r2SCAN predicts that the Se_Br defect in Br1 Ca1 I2 Rb1 (space group P21/m) (1-in-6 replacement) has a M_tot per cell of 1 μB.

r2SCAN gives a (100) slab of Al1 Ca1 Cu1 (roughly 14 angstroms thick, using the ordered phase's crystallographic axes, outermost copper atoms replaced by zinc) a WF of 4.0 eV.

HSE06 gives the Pb_Sn defect in Ir1 Sn2 Zr6 (space group P-62m) (1-in-6 replacement) a near-Fermi-level density of states (DOS, window half-width ≈ 0.4 eV) of 0.725 states/eV per atom.

r2SCAN gives the Te_As defect (site 1 of 2) in As3 P2 Sb1 Sc6 (space group P-1) (1-in-9 replacement) an energy of substitution of 0.5 eV.

r²SCAN+D3(BJ)-ATM predicts that the (001) surface of Ti6CN2 (space group P42/mnm) (18.2 Å film) has a computed E_gap of 0.0 eV.

LDA predicts that Au1 I4 K5 (space group I4/mmm) (remark: doubtful: it includes the strain energy of another functional's geometry) has a heat of formation of -1.4 eV atom⁻¹.

r2SCAN gives the neutral v_Ge defect (next to 4 Si) in C1 Ge3 Si2 (space group I-4m2) (supercell of 54 atoms) a mean outward displacement of first-shell atoms from the defect site of -0.353 Å and a largest host-atom relaxation distance of 0.491 Å.

r²SCAN+rVV10 predicts that the (100) surface of Mg3MnO4 (space group I4/mmm) (6.4 Å film) (remark: not the ground state) has an electron affinity of 1.9 eV.

rVV10 gives Ti2MnSe3S3 (space group Cm) a heat of formation of -1.0 eV atom⁻¹.

r²SCAN+D3(BJ)-ATM gives the Ta_Hf defect (site 1 of 3) in Hf3 S8 V1 (space group P2/m) (1-in-6 replacement) (remark: doubtful: it includes the strain energy of another functional's geometry) an energy of substitution of 1.8 eV.

r²SCAN+D3(BJ) gives titanium dichloride (TiCl2) (space group C2/m) a cell volume per atom of 20 Å³/atom.

PET-OMat-S (machine-learned potential) predicts that the Pb_Al defect in Al1 Ce3 N1 (space group Pm-3m) (1-in-7 replacement) has an energy of substitution of -0.6 eV.

r2SCAN predicts that Mo1 Rh4(110) (space group I4/m) (t_film = 4.3 Å) has a near-Fermi-level density of states (DOS, window half-width ≈ 0.2 eV) of 1.770 states/eV per atom.

optPBE-vdW predicts that Ge5 Hf1 N8 (space group R-3m) has a computed widest DOS gap near the Fermi level EF of 1.020 eV and a computed highest occupied to lowest unoccupied eigenvalue gap of 1.020 eV.

PBEsol gives a (100) slab of Ca1 Ir1 P1 (with a thickness of about 8 Å, orientation given in the ordered crystal's own axes) a WF of 3.3 eV.

HSEsol predicts that Al1 Mn1 V4(110) (space group P4/mmm) (t_film = 4.2 Å) has a WF of 4.6 eV.

PBEsol predicts that a (100) slab of Au5 Sr1 Zn1 (around 11 angstroms thick, outermost gold swapped out for platinum) (remark: doubtful) has a near-Fermi-level density of states (DOS, window half-width ≈ 0.2 eV) of 0.319 states/eV per atom.

r²SCAN+SOC gives Ir5 Pt1(010) (space group Cmmm) (t_film = 11.6 Å) (remark: doubtful: it includes the strain energy of another functional's geometry) a surface formation energy of 3.2 J/m^2.

r2SCAN gives the neutral Ge_Sn defect (4-fold site) in Ge2 N8 Si1 Sn3 (space group Cm) (supercell of 28 atoms) a mean outward displacement of first-shell atoms from the defect site of -0.105 Å and a largest host-atom relaxation distance of 0.127 Å.

HISS predicts that Ir1 O8 V2 W1(100) (space group Imm2) (t_film = 9.8 Å) has a max. atomic spin moment ms of 1.625 μB.

HSE06 gives Bi1 Cd1 Cl6 K1 (space group P312) a computed E_gap of 5.0 eV.

r²SCAN+rVV10 gives Ni3 Ru5(11-20) (space group P-6m2) (t_film = 6.6 Å) a near-Fermi-level density of states (DOS, window half-width ≈ 0.2 eV) of 1.549 states/eV per atom.

r2SCAN predicts that the neutral v_N defect in C1 Hf1 N3 Ti3 (space group Pm-3m) (supercell of 32 atoms) has a near-Fermi-level density of states (DOS, window half-width ≈ 0.4 eV) of 0.366 states/eV per atom.

vdW-DF-cx gives Co3 Ni1 Rh2(11-20) (space group P3m1) (t_film = 3.9 Å) a near-Fermi-level density of states (DOS, window half-width ≈ 0.2 eV) of 1.711 states/eV per atom, a spin polarization ratio near the Fermi energy of -31.51 % and a max. atomic spin moment ms of 1.938 μB.

PBEsol predicts that B1 Rh2 Zn1 (space group Cmcm) has an incompressibility of 230 GPa.

r2SCAN gives In3 N1 P2(110) (space group Cmc21) (t_film = 3.8 Å) a surface formation energy of 0.5 J/m^2.

PBEsol predicts that a neutral Ru-on-Sr antisite in SrRu2IrGa4 (space group R-3m) (32-atom cell, from the pure elements) has an energy of formation of 3.9 eV.

HSE06 gives the neutral N_i defect in Ca1 In1 Pd1 (space group P31m) (pure-element reservoirs, 27-atom supercell) (remark: doubtful: it includes the strain energy of another functional's geometry) an energy of formation of 0.8 eV.

r2SCAN gives Pb substituting for Cu in CuO (space group P42/mmc) (1 in 16) a near-Fermi-level density of states (DOS, window half-width ≈ 0.4 eV) of 0.509 states/eV per atom.

LDA predicts that the Ga_C defect in 3R β-CuCNS (space group R3m) (1-in-8 replacement) (remark: doubtful: the moment doesn't fit the electron count, so bands are partly filled on this k-mesh) has a M_tot per cell of 0.632 μB and a max. atomic spin moment ms of 0.112 μB.

OFR2 gives MgCd3B8 (space group P6/mmm) a near-Fermi-level density of states (DOS, window half-width ≈ 0.4 eV) of 0.220 states/eV per atom and an energy relative to the composition-weighted average of MgB2 and CdB2 in their P6/mmm forms of 15.09 meV/atom.

HSE06 predicts that Ca substituting for Na in NaLa2RuO6 (space group P21/c) (1 in 4) (remark: not the ground state) has a M_tot per cell of 11 μB and a max. atomic spin moment ms of 1.851 μB.